DFT results

PBEsol run on Bi₂LuK₃O₈ (P-3m1) finished: volume per atom = 17.7 Å^3/atom
optB86b-vdW run on GaInTi₂ (P4/mmm) finished: E_f = -0.35 eV/atom
r2SCAN run on Hf₃CN₂ (Immm) (remark: without LO-TO splitting) finished: highest optical phonon frequency at Γ = 618 cm⁻¹
PBEsol run on V2AlC MAX phase (P63/mmc) finished: volume per atom = 11.7 Å^3/atom
r2SCAN run on Al₃Ga₂InAs₆ (P3m1) finished: E_f = -0.51 eV/atom
PBEsol run on Bi₂CsF₇ (Cmmm) finished: lowest optical-branch frequency at the BZ center (negative for an imaginary mode) = -31.25 cm⁻¹, average electronic part of the relative permittivity = 2.926, n∞ (orientational average) = 1.711
LDA run on VWSe₂Te₂ (P3m1) finished: magnetic moment = 0.13 μB per atom
optB88-vdW run on MoBiSr₄H₄ (Cmmm) finished: magnetic moment = 0.48 μB per atom
r²SCAN+rVV10 run on FeZrBa₂O₆ (Fm-3m) finished: magnetic moment = 0.40 μB per atom
LDA run on Hg4Se2STe (Amm2) finished: enthalpy of mixing ΔH_mix from the Amm2 end members Hg₄S₃Te and Hg₄Se₃Te = 4.591 meV/atom
HSE06 run on Cs2H2FI3 (Fmm2) finished: E_f = -1.30 eV/atom
HSE06 run on MgZnGa (P63/mmc) finished: volume per atom = 18.0 Å^3/atom
PBEsol run on GaInNa₂Se₄ (I-4), pressure: 1.5 GPa (remark: doubtful: it relaxed to a cell whose proportions differ from the given one's by over 8%; without LO-TO splitting) finished: highest optical phonon frequency at Γ = 262 cm⁻¹
r²SCAN+D3(BJ) run on Ga2AlP2As (Cm) finished: calculated band gap = 1.81 eV
r2SCAN run on KCu3SSe (P3m1) finished: volume per atom = 24.3 Å^3/atom
r²SCAN+rVV10 run on BiNiTe (Pmn2₁) finished: calculated band gap = 0.00 eV